Calculated properties

A (001) slab of tetragonal MnFe2Co3 intermetallic (P4/mmm) was studied in RPBE, where its E_ads(H) from RPBE equals -0.26 eV, its E_ads(Cl) from RPBE equals -1.42 eV and its hydrogen adsorption energy minus chlorine adsorption energy calculated with the RPBE functional equals 1.17 eV. Within RPBE, a (10-11) slab of rhombohedral Pd3Se8 (palladium selenide) (R-3) is found to have an E_ads(H) from RPBE of 0.05 eV, an E_ads(O) from RPBE of 1.89 eV and a hydrogen adsorption energy minus oxygen adsorption energy calculated with the RPBE functional of -1.84 eV. A (10-10) slab of NiAs-type niobium monosulfide was studied in RPBE, where its E_ads(H) from RPBE equals -0.24 eV, its E_ads(N) from RPBE equals -0.06 eV and its hydrogen adsorption energy minus nitrogen adsorption energy calculated with the RPBE functional equals -0.181 eV. The (001) surface of HfTa5Nb6 (Immm) was studied in RPBE, where its E_ads(H) from RPBE equals -0.87 eV, its ΔE_ads(OH) at the RPBE level equals -1.701 eV and its RPBE adsorption energy of H relative to that of OH equals 0.83 eV.